At the r2SCAN+rVV10 level, Rb2PdSe2 in Immm shows an isochoric specific heat at 298 K of 0.278 J/(g K).
According to r2SCAN+U, Sr₂HoMoO₆ in P2₁/c, No. 14 has a mean phonon frequency (Sr) of 126 cm-1, a mean phonon frequency (Ho) of 149 cm-1, a mean phonon frequency (Mo) of 258 cm-1 and a mean phonon frequency (O) of 384 cm-1.
According to PBEsol+SOC, Hf5ZnSb3 in P63/mcm has a highest phonon energy of 27 meV.
According to r2SCAN+SOC, p-type transport in CaTa₂O₆ in C2/m, No. 12 has a highest power factor over relaxation time (300 K) of 16 ×10¹⁰ W/(m K² s), a highest power factor over relaxation time (600 K) of 35 ×10¹⁰ W/(m K² s) and a highest power factor over relaxation time (900 K) of 40 ×10¹⁰ W/(m K² s).
According to HSE06+SOC, electrons in Zn2SnF6 in P-31m has a Seebeck coefficient at 900 K (doping 1e+18 per cm³) of -566 μV/K, a Seebeck coefficient at 900 K (doping 1e+19 per cm³) of -370 μV/K, a Seebeck coefficient at 900 K (doping 1e+20 per cm³) of -186 μV/K and a Seebeck coefficient at 900 K (doping 1e+21 per cm³) of -88 μV/K.
At the r2SCAN+SOC level, p-type transport in HgZn₃S₄ in Pmn2₁, No. 31 shows a highest power factor over relaxation time (300 K) of 9.5 ×10¹⁰ W/(m K² s), a highest power factor over relaxation time (600 K) of 30 ×10¹⁰ W/(m K² s) and a highest power factor over relaxation time (900 K) of 51 ×10¹⁰ W/(m K² s).
At the r2SCAN+rVV10 level, BaAgBi in P6₃/mmc, No. 194 shows a rms displacement along one axis at 0 K (Ba) of 0.042 Å, a rms displacement along one axis at 0 K (Ag) of 0.047 Å and a rms displacement along one axis at 0 K (Bi) of 0.037 Å.
According to HSE06+SOC, electron carriers in Ag₂Mg₂TeO₆ in C2/m, No. 12 has a Seebeck coefficient at 900 K (doping 1e+18 per cm³) of -553 μV/K, a Seebeck coefficient at 900 K (doping 1e+19 per cm³) of -356 μV/K and a Seebeck coefficient at 900 K (doping 1e+20 per cm³) of -171 μV/K.
At the r2SCAN+rVV10 level, HgCdTe2 in R3m shows a rms displacement along one axis at 0 K (Hg) of 0.050 Å, a rms displacement along one axis at 0 K (Cd) of 0.050 Å and a rms displacement along one axis at 0 K (Te) of 0.044 Å.
According to r²SCAN, RuTeSe in P2₁3, No. 198 (at a temperature of 600 K) has a lattice thermal conductivity of 7.5 W/(m K), an isotopically pure lattice thermal conductivity of 7.9 W/(m K), a lattice thermal conductivity in 100 nm grains of 5.3 W/(m K), a lattice thermal diffusivity of 3.7 mm²/s, an isochoric heat capacity of 2.04 MJ/(m³ K) and a heat capacity weighted anharmonic linewidth percent of frequency of 0.52.
At the r²SCAN level, CuMg2(AsO4)2 in P-1 shows a rms displacement along one axis at 0 K (Cu) of 0.042 Å, a rms displacement along one axis at 0 K (Mg) of 0.052 Å, a rms displacement along one axis at 0 K (As) of 0.035 Å and a rms displacement along one axis at 0 K (O) of 0.058 Å.
At the HSE06+SOC level, electron carriers in BTe in R-3m, No. 166 shows a Seebeck coefficient at 600 K (doping 1e+18 per cm³) of -686 μV/K, a Seebeck coefficient at 600 K (doping 1e+19 per cm³) of -488 μV/K, a Seebeck coefficient at 600 K (doping 1e+20 per cm³) of -298 μV/K and a Seebeck coefficient at 600 K (doping 1e+21 per cm³) of -125 μV/K.
At the r2SCAN+rVV10 level, K₂MnS₂ in Ibam, No. 72 shows a rms displacement along one axis at 298 K (K) of 0.148 Å, a rms displacement along one axis at 298 K (Mn) of 0.118 Å and a rms displacement along one axis at 298 K (S) of 0.132 Å.
At the r²SCAN level, InAl(BO₃)₂ in R-3, No. 148 (at a temperature of 300 K) shows a lattice thermal conductivity of 19 W/(m K), an isotopically pure lattice thermal conductivity of 19 W/(m K), a lattice thermal conductivity in 100 nm grains of 11 W/(m K), a lattice thermal diffusivity of 7.0 mm²/s, an isochoric heat capacity of 2.70 MJ/(m³ K) and a heat capacity weighted anharmonic linewidth percent of frequency of 0.80.
At the r²SCAN level, CaIrO3-type MgSiO₃ shows a rms displacement along one axis at 0 K (Mg) of 0.053 Å, a rms displacement along one axis at 0 K (Si) of 0.038 Å and a rms displacement along one axis at 0 K (O) of 0.047 Å.
According to r²SCAN, Sr₅NbN₄F₂ in Amm2, No. 38 (remark: has imaginary modes; may be too low, without LO-TO splitting) has a highest phonon frequency of 768 cm-1.
At the HSE06+SOC level, electrons in Ca3MoO6 in C2/m shows a highest power factor over relaxation time (300 K) of 14 ×10¹⁰ W/(m K² s), a highest power factor over relaxation time (600 K) of 34 ×10¹⁰ W/(m K² s) and a highest power factor over relaxation time (900 K) of 43 ×10¹⁰ W/(m K² s).
At the r²SCAN level, BaCu₂SiSeS₃ in P1, No. 1 shows a mean phonon frequency (Ba) of 81 cm-1, a mean phonon frequency (Cu) of 111 cm-1, a mean phonon frequency (Si) of 378 cm-1, a mean phonon frequency (Se) of 145 cm-1 and a mean phonon frequency (S) of 253 cm-1.
At the HSE06+SOC level, p-type transport in full-Heusler Ru₂TiGe shows a Seebeck coefficient at 600 K (doping 1e+18 per cm³) of 486 μV/K, a Seebeck coefficient at 600 K (doping 1e+19 per cm³) of 294 μV/K and a Seebeck coefficient at 600 K (doping 1e+20 per cm³) of 123 μV/K.
At the r²SCAN level, Ag₂SiO₃ in P2₁2₁2₁, No. 19 shows an isochoric specific heat at 298 K of 0.384 J/(g K).
At the r²SCAN level, Li₃FeN₂ in Ibam, No. 72 shows a rms displacement along one axis at 298 K (Li) of 0.105 Å, a rms displacement along one axis at 298 K (Fe) of 0.064 Å and a rms displacement along one axis at 298 K (N) of 0.072 Å.
At the r²SCAN level, Be₂GeSiP₄ in I-4, No. 82 shows a strongest infrared line of 579 cm-1, a strongest infrared line's intensity of 961 km/mol, a total infrared intensity of 2219 km/mol and a highest polar longitudinal frequency of 617 cm-1.
At the r²SCAN level, DyNi₄As₂ in P4₂/mnm, No. 136 shows a plasma energy of 2.8 eV, a root mean square Fermi speed of 0.26 ×10⁶ m/s, a states of both spins at Fermi level of 0.63 per eV per atom, an electron phonon coupling lambda of 0.26, a transport electron phonon coupling of 0.29 and a phonon energy below which half of the transport coupling lies of 18 meV.
According to r²SCAN, Sr₂NBr in R-3m, No. 166 has a rms displacement along one axis at 0 K (Sr) of 0.042 Å, a rms displacement along one axis at 0 K (N) of 0.065 Å and a rms displacement along one axis at 0 K (Br) of 0.048 Å.